First-principles data

non-crystalline Al<sub>2</sub>O<sub>3</sub> with 7.2 surface OH groups per square nanometer, bis(ethylcyclopentadienyl)ruthenium adsorbed on a full inhibitor layer of ethanol (bound by EtOH + OH* → C2H5O* + H2O; 5.4 per nm²), A = 1.11 nm² per cell by HSE06-D3(BJ)//r²SCAN+rVV10 (remark: not checked against measurements; one patch of a glass that a learned potential made; the slab has a lower form) => energy of molecular adsorption, with negative values meaning bound -0.74 eV
aqueous-phase ligand exchange [Zn(H<sub>2</sub>O)<sub>6</sub>]²⁺ + C<sub>6</sub>H<sub>4</sub>N<sub>3</sub>⁻ → [Zn(C<sub>6</sub>H<sub>4</sub>N<sub>3</sub>)(H<sub>2</sub>O)<sub>5</sub>]⁺ + H<sub>2</sub>O, ligand, in any protonation state: benzotriazole by r²SCAN-D4/SMD//B3LYP-D4 with 12 explicit outer waters (remark: the same calculation in ωB97M-V/SMD missed its lab check; the method's mean absolute error on like measurements is 1.9 log units) => log10 of the association constant at 25 °C 3.9
HfNiSi [Pnma], r2SCAN structure, axes b < a < c by LAK + Boltzmann transport with a constant mean free path (remark: not checked against measurements) => [ρ(B) − ρ(0)]/ρ(0) (orbital, B ⊥ J, mean of three axes, Bλ = 100 T nm) 4.3 %, [ρ(B) − ρ(0)]/ρ(0) (orbital, B ⊥ J, mean of three axes, Bλ = 1000 T nm) 140 %, ordinary (orbital) longitudinal magnetoresistance averaged over three axes at a field–mean-free-path product of 100 T nm 1.4 %, ordinary (orbital) longitudinal magnetoresistance averaged over three axes at a field–mean-free-path product of 1000 T nm 18 %
Si(100)-(2×1), with one H on each dimer atom, etch step (*Ge)2(*SiH)SiF + HF(g) → (*Ge)2SiF2 + *SiH2 (HF breaking the Si-Si dimer bond; Ge in place of two of the site's Si neighbours), 1.18 nm² cell by HSE06-D3(BJ)//r²SCAN+rVV10 (remark: not checked against measurements) => E<sub>ads</sub> before reaction (negative = bound) -0.32 eV, reaction energy from the separated reactants to the product -1.39 eV
α-TeO<sub>2</sub> [P4<sub>1</sub>2<sub>1</sub>2, #92], substitutional zinc on the tellurium site by HSE06 hybrid DFT => r<sub>min</sub>(Zn–O), charge state q = 0 1.96 Å, displacement of Zn from the lattice site in charge state 0 0.35 Å, r<sub>min</sub>(Zn–O), charge state q = -2 1.91 Å, displacement of Zn from the lattice site in charge state -2 0.44 Å
amorphous oxide of In and Zn in the atomic ratio 1:1, O atom (bonded to 2 In and 2 Zn at 1.95 to 2.17 Å), pristine structure from quench run 2 by r2SCAN meta-GGA (remark: such values missed their lab check; a learned potential made the glass) => NQCC C_Q for ¹⁷O 1.77 MHz, electric-field-gradient (EFG) asymmetry η 0.52
AlN, substitutional tungsten on the aluminum site, 1E20 defects/cc, defect charge +3, free-carrier scattering off by r²SCAN + T-matrix and Boltzmann transport (remark: this method missed its lab check on dopants that give free carriers; the defect's scattering is probably a little low) => lattice thermal conductivity perpendicular to the c axis at 300 K 87.6 W/m-K, lattice contribution to the thermal conductivity in the c direction at 300 K 88.8 W/m-K
gas-phase reaction SiMe3(OH) → SiMe2(OH) + Me by a collision-limit estimate on ωB97M(2)//PBE0-D3(BJ) (remark: not checked against measurements) => maximum possible log10 k∞ at 200 °C, k∞ in s⁻¹ -25.0, maximum possible log10 k∞ at 300 °C, k∞ in s⁻¹ -17.4, maximum possible log10 k∞ at 400 °C, k∞ in s⁻¹ -12.0